aqueous [VOCl2(OH)(H2O)]⁻, distorted trigonal bipyramidal, doublet / ωB97M-V/SMD//B3LYP-D4 with no outer waters / V spin population: 1.11
aqueous [VOCl(OH)(H2O)2], distorted trigonal bipyramidal, doublet / ωB97M-V/SMD//B3LYP-D4 with no outer waters / V spin population: 1.11